DFT results

Task: estimate the PET-OMat-S (machine-learned potential) result for Ti4SiC2S (space group No. 187).
Answer: elastic constant C44 140.3 GPa, Poisson's ratio (Hill average) 0.218, longitudinal speed of sound in a polycrystal 8.573 km/s, transverse speed of sound in a polycrystal 5.145 km/s and elastic Debye temperature 725.0 K

Q: What does PET-OMAD-S (machine-learned potential) give for Zr2AuC (space group No. 194)?
A: The elastic constant C44 is 39.49 GPa, the Poisson's ratio (Hill average) is 0.340, the longitudinal speed of sound in a polycrystal is 4.530 km/s, the transverse speed of sound in a polycrystal is 2.229 km/s and the elastic Debye temperature is 292.4 K.

Q: What does SevenNet-l3i5 (machine-learned potential) give for SrLa2ZrO6 (space group No. 146)?
A: The elastic constant C44 is 41.93 GPa, the Poisson's ratio (Hill average) is 0.312, the longitudinal speed of sound in a polycrystal is 5.351 km/s, the transverse speed of sound in a polycrystal is 2.798 km/s and the elastic Debye temperature is 366.4 K.

Q: What does PBEsol give for In2AlNP2 (space group No. 156)?
A: The elastic constant C44 is 30.53 GPa, the Poisson's ratio (Hill average) is 0.316, the Vickers hardness (empirical estimate) is 5.428 GPa, the longitudinal speed of sound in a polycrystal is 5.396 km/s, the transverse speed of sound in a polycrystal is 2.799 km/s and the elastic Debye temperature is 343.2 K.

Task: estimate the MACE-MPA-0 (machine-learned potential) result for LiYTe2 (space group No. 164).
Answer: elastic constant C44 7.62 GPa, Poisson's ratio (Hill average) 0.267, longitudinal speed of sound in a polycrystal 2.948 km/s, transverse speed of sound in a polycrystal 1.662 km/s and elastic Debye temperature 179.4 K

Q: What does PET-MAD-S 1.6+D3(BJ) (machine-learned potential) give for KAgF6 (space group No. 166)?
A: The elastic constant C44 is 15.84 GPa, the Poisson's ratio (Hill average) is 0.252, the longitudinal speed of sound in a polycrystal is 3.541 km/s, the transverse speed of sound in a polycrystal is 2.039 km/s and the elastic Debye temperature is 277.3 K.

Task: estimate the HSE06 result for ZrAgGe2 (space group No. 129).
Answer: elastic constant C44 71.75 GPa, Poisson's ratio (Hill average) 0.258, longitudinal speed of sound in a polycrystal 5.079 km/s, transverse speed of sound in a polycrystal 2.899 km/s and elastic Debye temperature 366.1 K

Q: What does PET-OMAD-S (machine-learned potential) give for PdBaAs (space group No. 187) (on the lattice of LiBaAs)?
A: The elastic constant C44 is 22.76 GPa, the Poisson's ratio (Hill average) is 0.301, the longitudinal speed of sound in a polycrystal is 3.374 km/s, the transverse speed of sound in a polycrystal is 1.801 km/s and the elastic Debye temperature is 201.4 K.

Q: What does MACE-MPA-0 (machine-learned potential) give for YScGa (space group No. 129)?
A: The elastic constant C44 is 35.31 GPa, the Poisson's ratio (Hill average) is 0.272, the longitudinal speed of sound in a polycrystal is 4.579 km/s, the transverse speed of sound in a polycrystal is 2.562 km/s and the elastic Debye temperature is 293.1 K.

Q: What does SevenNet-l3i5 (machine-learned potential) give for Mg2CdZnS4 (space group No. 160)?
A: The elastic constant C44 is 15.73 GPa, the Poisson's ratio (Hill average) is 0.350, the longitudinal speed of sound in a polycrystal is 5.069 km/s, the transverse speed of sound in a polycrystal is 2.437 km/s and the elastic Debye temperature is 286.4 K.

Q: What does PET-OMat-S (machine-learned potential) give for Sc3NiZn2 (space group No. 123)?
A: The elastic constant C44 is 49.19 GPa, the Poisson's ratio (Hill average) is 0.291, the longitudinal speed of sound in a polycrystal is 5.119 km/s, the transverse speed of sound in a polycrystal is 2.778 km/s and the elastic Debye temperature is 353.5 K.

Task: estimate the PET-MAD-S 1.6 (machine-learned potential) result for GaAl6As5Bi2 (space group No. 160).
Answer: elastic constant C44 31.42 GPa, Poisson's ratio (Hill average) 0.259, longitudinal speed of sound in a polycrystal 4.659 km/s, transverse speed of sound in a polycrystal 2.657 km/s and elastic Debye temperature 299.2 K

Q: What does PBEsol give for LiRuF6 (space group No. 149)?
A: The elastic constant C44 is 13.62 GPa, the largest spin moment on one atom is 1.716 μB, the Poisson's ratio (Hill average) is 0.257, the longitudinal speed of sound in a polycrystal is 3.557 km/s, the transverse speed of sound in a polycrystal is 2.034 km/s and the elastic Debye temperature is 292.7 K.

Task: estimate the MACE-MPA-0 (machine-learned potential) result for CdLa2PbO6 (space group No. 146).
Answer: elastic constant C44 31.80 GPa, Poisson's ratio (Hill average) 0.339, longitudinal speed of sound in a polycrystal 4.332 km/s, transverse speed of sound in a polycrystal 2.137 km/s and elastic Debye temperature 284.1 K

Task: estimate the PET-MAD-S 1.6 (machine-learned potential) result for TiRhPt (space group No. 194).
Answer: elastic constant C44 39.57 GPa, Poisson's ratio (Hill average) 0.363, longitudinal speed of sound in a polycrystal 4.625 km/s, transverse speed of sound in a polycrystal 2.143 km/s and elastic Debye temperature 292.9 K

Q: What does MACE-MPA-0 (machine-learned potential) give for Zr2CSn (space group No. 166)?
A: The elastic constant C44 is 53.69 GPa, the Poisson's ratio (Hill average) is 0.264, the longitudinal speed of sound in a polycrystal is 5.467 km/s, the transverse speed of sound in a polycrystal is 3.095 km/s and the elastic Debye temperature is 390.7 K.

Q: What does PET-OMat-S (machine-learned potential) give for Y2VAu3 (space group No. 166)?
A: The elastic constant C44 is 25.15 GPa, the Poisson's ratio (Hill average) is 0.348, the longitudinal speed of sound in a polycrystal is 3.346 km/s, the transverse speed of sound in a polycrystal is 1.615 km/s and the elastic Debye temperature is 196.6 K.

Task: estimate the SevenNet-l3i5 (machine-learned potential) result for Hf2VRu (space group P4/mmm) (remark: not the ground state).
Answer: elastic constant C44 32.05 GPa, Poisson's ratio (Hill average) 0.393, longitudinal speed of sound in a polycrystal 4.190 km/s, transverse speed of sound in a polycrystal 1.757 km/s and elastic Debye temperature 229.3 K

Task: estimate the PET-MAD-S 1.6 (machine-learned potential) result for WCu2In (space group No. 123).
Answer: elastic constant C44 45.57 GPa, Poisson's ratio (Hill average) 0.349, longitudinal speed of sound in a polycrystal 4.006 km/s, transverse speed of sound in a polycrystal 1.928 km/s and elastic Debye temperature 261.8 K

Q: What does PBEsol+SOC give for ScLiZnAl (space group No. 216)?
A: The elastic constant C44 is 67.26 GPa, the Poisson's ratio (Hill average) is 0.224, the longitudinal speed of sound in a polycrystal is 6.065 km/s, the transverse speed of sound in a polycrystal is 3.616 km/s and the elastic Debye temperature is 475.7 K.

Q: What does PET-OMAD-S (machine-learned potential) give for Cu3VSe3Te (space group No. 160)?
A: The elastic constant C44 is 22.89 GPa, the Poisson's ratio (Hill average) is 0.271, the longitudinal speed of sound in a polycrystal is 3.377 km/s, the transverse speed of sound in a polycrystal is 1.893 km/s and the elastic Debye temperature is 224.6 K.

Q: What does MACE-MPA-0 (machine-learned potential) give for Nb2P3 (space group No. 187)?
A: The elastic constant C44 is 70.25 GPa, the Poisson's ratio (Hill average) is 0.287, the longitudinal speed of sound in a polycrystal is 6.838 km/s, the transverse speed of sound in a polycrystal is 3.739 km/s and the elastic Debye temperature is 488.6 K.

Task: estimate the PET-OMat-S (machine-learned potential) result for CuZr2As3 (space group No. 115).
Answer: elastic constant C44 17.81 GPa, Poisson's ratio (Hill average) 0.367, longitudinal speed of sound in a polycrystal 4.597 km/s, transverse speed of sound in a polycrystal 2.107 km/s and elastic Debye temperature 266.4 K

Task: estimate the PET-MAD-S 1.6 (machine-learned potential) result for KTlPb2Br6 (space group No. 146).
Answer: elastic constant C44 7.51 GPa, Poisson's ratio (Hill average) 0.401, longitudinal speed of sound in a polycrystal 2.112 km/s, transverse speed of sound in a polycrystal 0.858 km/s and elastic Debye temperature 85.59 K

Task: estimate the PET-OMat-S (machine-learned potential) result for Sc5In (space group P-62m).
Answer: elastic constant C44 32.21 GPa, Poisson's ratio (Hill average) 0.304, longitudinal speed of sound in a polycrystal 4.761 km/s, transverse speed of sound in a polycrystal 2.528 km/s and elastic Debye temperature 291.8 K

Q: What does PET-MAD-S 1.6 (machine-learned potential) give for HfNbCN (space group No. 109)?
A: The elastic constant C44 is 115.1 GPa, the Poisson's ratio (Hill average) is 0.229, the longitudinal speed of sound in a polycrystal is 6.371 km/s, the transverse speed of sound in a polycrystal is 3.777 km/s and the elastic Debye temperature is 550.8 K.

Q: What does PBEsol give for LaPtAu2 (space group No. 139)?
A: The elastic constant C44 is 28.51 GPa.

Q: What does PET-MAD-S 1.6 (machine-learned potential) give for YTiSb (space group No. 129)?
A: The elastic constant C44 is 43.07 GPa, the Poisson's ratio (Hill average) is 0.274, the longitudinal speed of sound in a polycrystal is 4.647 km/s, the transverse speed of sound in a polycrystal is 2.594 km/s and the elastic Debye temperature is 300.1 K.

Q: What does GFN1-xTB (tight binding) give for Al3P2As (space group I-4m2)?
A: The elastic constant C44 is 45.46 GPa, the Poisson's ratio (Hill average) is 0.284, the Vickers hardness (empirical estimate) is 5.256 GPa, the longitudinal speed of sound in a polycrystal is 6.414 km/s, the transverse speed of sound in a polycrystal is 3.521 km/s and the elastic Debye temperature is 420.4 K.

Q: What does PET-OMat-S (machine-learned potential) give for In4Al2As3Bi3 (space group No. 156)?
A: The elastic constant C44 is 12.60 GPa, the Poisson's ratio (Hill average) is 0.334, the longitudinal speed of sound in a polycrystal is 3.141 km/s, the transverse speed of sound in a polycrystal is 1.568 km/s and the elastic Debye temperature is 164.2 K.

Q: What does SevenNet-l3i5 (machine-learned potential) give for LiRuCl6 (space group No. 148) (remark: not the ground state)?
A: The elastic constant C44 is 5.65 GPa, the Poisson's ratio (Hill average) is 0.266, the longitudinal speed of sound in a polycrystal is 2.627 km/s, the transverse speed of sound in a polycrystal is 1.483 km/s and the elastic Debye temperature is 173.1 K.

Task: estimate the PET-OMat-S (machine-learned potential) result for AlHfZn (space group I4mm).
Answer: elastic constant C44 74.61 GPa, Poisson's ratio (Hill average) 0.303, longitudinal speed of sound in a polycrystal 4.187 km/s, transverse speed of sound in a polycrystal 2.226 km/s and elastic Debye temperature 286.0 K